Simulation summary

chromium niobate(1 1 0) surface (P-42₁m); r²SCAN+U; surface energy per unit area: 0.96 J m-2
pyrochlore Hg₂Ta₂O₇(3 3 1) surface; r2SCAN; surface energy per unit area: 1.19 J m-2